Simulation summary

With DFT-LDA, we obtain for ordered W₀.₅Mo₀.₅ (Cmme) a mean density of states in a window of roughly ±0.2 eV centred on EF of 0.565 states/eV per atom and an avg. Fermi velocity vF of 7.332 10⁵ m/s. With DFT (PBEsol), we obtain for a neutral interstitial copper atom in Mo₂BiAgO₈ (I4̄) (24-atom cell, from the pure elements) an E_form of 2.36 eV. With DFT (PBE), we obtain for the (11-20) surface of HgSiN2 (P3m1) (4.7 Å film) (remark: doubtful: the cells may differ in a second way, such as a distortion that only some of them made, so their differences needn't come from the stated change) an ionization potential (IP) of 5.88 eV. Calculations on a neutral C interstitial in TaNbN (P3m1) (27-atom cell) with DFT (PBEsol) yield a mean density of states in a window of roughly ±0.4 eV centred on EF of 0.449 states/eV per atom. Calculations on the (100) Al₄CuRu surface (I422) (9.0 Å film) with vdW-DF-C09 (remark: doubtful: it includes the strain energy of another functional's geometry) yield a surface energy of 2.02 J/m^2. With DFT (PBEsol), we obtain for the (11-20) surface of Ti2AlN (P63/mmc) (4.4 Å film) a workfunction of 3.71 eV. Calculations on a nanosheet of ordered InTe₀.₅Se₀.₅ (R3m) (2 layers) with HSE06 hybrid DFT (remark: doubtful) yield an ionization potential (IP) of 5.92 eV. Calculations on the (110) Ag₂La surface (Imma) (8.0 Å film) with r²SCAN+SOC yield a workfunction of 3.26 eV. Calculations on a neutral hafnium-site vacancy in Hf₂Ge (I4/mcm) (under -2% of biaxial strain in the (001) plane, 24-atom cell, Ge-rich) with r2SCAN meta-GGA (remark: doubtful: it includes the strain energy of another functional's geometry) yield an E_form of 3.10 eV. Calculations on a neutral Zn vacancy (site 6 of 6) in MgZn3O4 (P3m1) (48-atom cell) with DFT (PBEsol) (remark: doubtful: the moment doesn't fit the electron count, so bands are partly filled on this k-mesh) yield a total magnetic moment per cell of 1.605 μ_B and a max. atomic spin moment ms of 0.323 μ_B. Calculations on the (100) FeTiB₂ surface (Pmn2₁) (9.1 Å film) with r2SCAN meta-GGA (remark: not the ground state; doubtful) yield a workfunction of 4.15 eV. With DFT (PBEsol), we obtain for ZrHfCN (R3̄m) a unit-cell parameter a of 3.241 Å and a lattice parameter c of 31.77 Å.